{"formula": "luzonite AlAs4Ga3", "sg": "P-43m, cubic", "case": "H interstitial defect (H_i), an ordered alloy", "xc": "DFT-r2SCAN", "nearest-neighbour H–As distance, charge state +1 [Å]": 1.54, "nearest-neighbour H–Al distance, charge state -1 [Å]": 1.66}